Computed values

## In3Te4 [#12]
HSE06 results
density of states within about 0.2 eV of the Fermi level: 0.224 states/eV per atom

## W2VS3Se3 [Cm], +3% biaxial strain in the (100) plane, other dimensions held
rev-vdW-DF2 results
density of states within about 0.2 eV of the Fermi level: 0.391 states/eV per atom
energy relative to the unstrained cell: 14.13 meV/atom
mean in-plane stress, positive in tension: 3.831 GPa